First-principles data

Compound	Space group	Case	Theory	Remark	Result
ZrGeSi$_2$O$_8$	C2/m, no. 12	+0.8% (001) biaxial strain	GLLB-SC	-	reciprocal of the direction-averaged inverse hole effective mass 1.861 mₑ
PbSO$_4$	Pmn2$_1$, no. 31	-	rSCAN	doubtful	reciprocal of the direction-averaged inverse hole effective mass 0.807 mₑ
orthorhombic LaScO$_3$	Pnma, no. 62	-1% (001) biaxial strain	PBE	-	reciprocal of the direction-averaged inverse hole effective mass 1.003 mₑ
HfWO$_5$	Pmc2$_1$, no. 26	-	PBEsol	doubtful	reciprocal of the direction-averaged inverse hole effective mass 5.234 mₑ
CdZn4S5	P3m1	-1% biaxial strain in the (0001) plane	PBEsol	-	reciprocal of the direction-averaged inverse hole effective mass 0.594 mₑ; energy difference ΔE with respect to the unstrained lattice 2.051 meV/atom; mean in-plane normal stress in the tension-positive convention -1.400 GPa
Li$_7$NbAs$_4$	C2/c, no. 15	-	rSCAN	doubtful	reciprocal of the direction-averaged inverse hole effective mass 0.977 mₑ
Mg6ZnS7	R-3m	-	PBEsol	-	reciprocal of the direction-averaged inverse hole effective mass 0.861 mₑ
LaSbSc$_2$O$_6$	R32, no. 155	external pressure of 4 GPa	PBEsol	-	reciprocal of the direction-averaged inverse hole effective mass 1.374 mₑ